DFT results

Q: What does DFT (r2SCAN) give for SrSc2In3 (P4/mmm)?
A: The a is 3.685 Å and the c is 11.30 Å.

Q: What does DFT-PBEsol give for a (100)-oriented slab of AuBaNiSn<sub>2</sub> (about 9 Å thick (on the ordered crystal's own axes))?
A: The a is 4.687 Å, the b lattice parameter is 10.51 Å, the mean nearest-neighbour (NN) spacing is 2.756 Å and the thickness t measured between outermost atomic centres is 7.515 Å.

Task: estimate the DFT-PBEsol result for Bi incorporated on the Te sublattice (Bi<sub>Te</sub>) in MgTe<sub>4</sub>Y<sub>2</sub> (I4<sub>1</sub>/amd) (1 in 16).
Answer: a 8.741 Å, c 12.53 Å, avg. dopant–NN distance (4 neighbors) 3.044 Å and ΔV<sub>atom</sub>/V<sub>atom</sub> 0.195 %

Task: estimate the hybrid DFT (HSE06) result for BiClO<sub>2</sub>Sr (P2<sub>1</sub>/m).
Answer: a 6.863 Å, b lattice parameter 4.236 Å, c 7.890 Å, density ρ 5.460 g/cm3, mean nearest-neighbour (NN) spacing 2.339 Å and lattice angle β of the conventional cell 105.2 °

Q: What does DFT (r2SCAN) give for Ba9LaAu4Bi2 (C2/m) (middle pair)?
A: The a is 12.80 Å, the b lattice parameter is 15.20 Å, the c is 12.76 Å and the shortest La–La distance is 6.403 Å.

Q: What does DFT-PBEsol give for a (110) film of Y2ZnIn (about 8 Å thick)?
A: The a is 5.129 Å, the b lattice parameter is 7.253 Å, the mean nearest-neighbour (NN) spacing is 3.080 Å and the thickness t measured between outermost atomic centres is 5.360 Å.

Task: estimate the DFT (r2SCAN) result for CaRb<sub>2</sub>Se<sub>4</sub>Sn<sub>2</sub> (C2/m).
Answer: a 17.75 Å, b lattice parameter 4.201 Å, c 8.808 Å, density ρ 4.376 g/cm3, mean nearest-neighbour (NN) spacing 2.862 Å and lattice angle β of the conventional cell 117.9 °

Q: What does DFT-PBEsol give for InGa5P2As4 (Pmm2)?
A: The a is 3.993 Å, the b lattice parameter is 3.993 Å and the c is 17.02 Å.

Q: What does DFT-PBEsol give for Zn substituting for Al (3-fold site) in PdAl3 (P21/m) (1 in 36)?
A: The a is 3.228 Å, the b lattice parameter is 8.249 Å, the c is 4.942 Å, the avg. dopant–NN distance (3 neighbors) is 2.661 Å and the ΔV<sub>atom</sub>/V<sub>atom</sub> is -0.274 %.

Q: What does hybrid DFT (HSE06) give for BeCl<sub>3</sub>Tl (C2/m)?
A: The a is 11.24 Å, the b lattice parameter is 8.840 Å, the c is 5.518 Å, the density ρ is 3.887 g/cm3, the mean nearest-neighbour (NN) spacing is 2.247 Å and the lattice angle β of the conventional cell is 94.62 °.

Task: estimate the DFT (r2SCAN) result for Al incorporated on the Mg sublattice (Al<sub>Mg</sub>) (8-fold site) in AuMg<sub>4</sub>Sc<sub>5</sub> (P4/mmm) (1 in 16).
Answer: a 3.532 Å, c 17.66 Å, avg. dopant–NN distance (8 neighbors) 3.005 Å and ΔV<sub>atom</sub>/V<sub>atom</sub> -1.020 %

Task: estimate the DFT (r2SCAN) result for P substituting for Se in MgCdZn2Se4 (I-42m) (1 in 16).
Answer: a 5.773 Å, c 11.94 Å, avg. dopant–NN distance (4 neighbors) 2.427 Å and ΔV<sub>atom</sub>/V<sub>atom</sub> -0.736 %

Q: What does DFT (r2SCAN) give for MgNi<sub>2</sub>Si<sub>2</sub>Y (P-3m1)?
A: The a is 4.037 Å, the c is 6.628 Å, the density ρ is 5.089 g/cm3, the mean nearest-neighbour (NN) spacing is 2.499 Å and the separation of the closest pair of atoms is 2.344 Å.

Q: What does DFT (r2SCAN) give for Ag substituting for Mg in Sr4Mg3 (Cmmm) (1 in 12)?
A: The a is 6.642 Å, the b lattice parameter is 11.63 Å, the c is 7.136 Å, the avg. dopant–NN distance (12 neighbors) is 3.667 Å and the ΔV<sub>atom</sub>/V<sub>atom</sub> is -1.538 %.

Task: estimate the r2SCAN+D3(BJ) result for Ga<sub>6</sub>SSe<sub>5</sub> (P3m1).
Answer: a 3.727 Å and c 23.96 Å

Task: estimate the DFT (r2SCAN) result for Al<sub>3</sub>Au<sub>8</sub>La<sub>3</sub> (P-1).
Answer: a 4.605 Å, b lattice parameter 8.688 Å and c 8.758 Å